HSE06 run on Pb₅O₃(CO₃)₂ (P2₁/c, #14) finished: calculated Eg (direct) = 4.05 eV
vdW-DF3-opt2 run on AuPO4 (C2/c) finished: volume per atom = 14 A^3/atom
HSE06 run on γ-SnF2 (P41212) finished: calculated Eg = 4.2 eV
DD-r2SCANH with spin-orbit coupling run on ordered MoBTe₀.₅Se₂.₅ (P3m1, #156) finished: DD-r²SCANH Eg(min. direct) − Eg(fundamental) = 0.63 eV
r2SCAN+rVV10 run on La3Th (P63/mmc) finished: volume per atom = 35 A^3/atom
r2SCAN+rVV10 run on KNaTeS2 (Cmc21) finished: static relative permittivity = 14
the Bethe-Salpeter equation (on r2SCAN's bands, from G0W0's gap) run on CsTaB2O6 (Pmn21), gap: G0W0 finished: calculated first bright exciton energy (based on the G0W0 gap) = 5.53 eV
r2SCAN with spin-orbit coupling run on Ra3PbO (Pm-3m) finished: signed inversion gap at the r2SCAN level (positive if normal, negative if inverted) = -0.74 eV